Calculated properties

FeH2Hf2 (I4/mmm, no. 139) / r2SCAN / calculated energy gap 0.00 eV
Ba3F11Ta (Cmc2_1, no. 36) / HSE06 / calculated energy gap 6.89 eV
AsMgRb (P4/nmm, no. 129), start: r²SCAN / GW (G0W0@r²SCAN) / calculated energy gap 2.23 eV
GaKTe2 (I-42d, no. 122) / r²SCAN+rVV10 / calculated energy gap 1.76 eV
BeO2Zn (I-42d, no. 122) / HSE06 / calculated energy gap 4.60 eV
HSi36W18 (Pmm2, no. 25), spin-paired calculation / r2SCAN / calculated energy gap 0.00 eV
K2Ra2BaO4 (R-3m) / HSEsol / calculated energy gap 3.30 eV
FrS3Sb (P2_1, no. 4) / r²SCAN+rVV10 / calculated energy gap 2.15 eV
La3NSb (Cmcm, no. 63) / r2SCAN / calculated energy gap 0.00 eV
Ge4HfO10 (C2/m, no. 12) / HSE06 / calculated energy gap 5.67 eV
ReN2H (P63mc) / HSE06 / calculated energy gap 0.45 eV
HgTe4Zn3 (Pm, no. 6) / HSE06 / calculated energy gap 1.49 eV